First-principles data

Crystal & Space group & Case & Theory & Remark & Result \\
\hline
ZB gallium(III) arsenide & - & Mg-on-Ga substitution neighboring a vacancy on the As sublattice, charge -2, atom: Mg with 3 As at 2.61 to 2.72 Å and 2 Ga at 2.89 to 3.30 Å, part of the defect & PBEsol ΔSCF on r2SCAN geometries & such values missed their lab check, which had only other elements; one k-point can split like atoms by about 0.3 eV; the frozen core may make Mg's shifts 10 to 20% too large; less sure, as charge may have moved towards the hole & Mg 2p BE shift referenced to the magnesium-on-gallium defect with charge -1 0.51 eV \\
monoclinic HfO2 & P21/c & Mg on Hf's site next to Ti on Hf's site, charge -2, atom: Mg with 7 O at 2.07 to 2.49 Å, part of the defect & r2SCAN ΔSCF & such values missed their lab check, which had only other elements; the frozen core may make Mg's shifts 10 to 20% too large & Mg 2p BE shift referenced to the magnesium-on-hafnium defect with charge -2 0.17 eV; Mg 2p initial-state CLS vs. Mg_Hf (q = -2) 0.19 eV; final-state contribution to the Mg 2p core-level shift relative to Mg on the Hf site in charge state -2 -0.02 eV \\
zinc-blende indium(III) phosphide & - & Mg-on-In substitution neighboring a N-on-P substitution, charge -1, atom: Mg with 1 N at 2.10 Å and 3 P at 2.57 Å, part of the defect & PBEsol ΔSCF on r2SCAN geometries & such values missed their lab check, which had only other elements; one k-point can split like atoms by about 0.3 eV; the frozen core may make Mg's shifts 10 to 20% too large & Mg 2p BE shift referenced to the magnesium-on-indium defect with charge -1 0.30 eV \\